At the r²SCAN+rVV10 level, C26H22N4O10Zn2 (P-1) shows a rigid-layer exfoliation energy of 25.4 meV/Å², a stacking period per layer in the parent crystal of 4.68 angstrom and a shortest distance between atoms in adjacent layers of 2.07 angstrom.
At the r²SCAN+rVV10 level, C12H9InO6 (Pmc21) shows a rigid-layer exfoliation energy of 36.1 meV/Å², a stacking period per layer in the parent crystal of 6.90 angstrom and a shortest distance between atoms in adjacent layers of 1.70 angstrom.
According to r²SCAN+rVV10, GaSe2 (P1) has a rigid-layer exfoliation energy of 19.0 meV/Å², a stacking period per layer in the parent crystal of 5.53 angstrom and a shortest distance between atoms in adjacent layers of 3.34 angstrom.
According to r²SCAN+rVV10, C4H8Li2O8 (P-1) has a rigid-layer exfoliation energy of 124.8 meV/Å², a stacking period per layer in the parent crystal of 8.64 angstrom and a shortest distance between atoms in adjacent layers of 1.60 angstrom.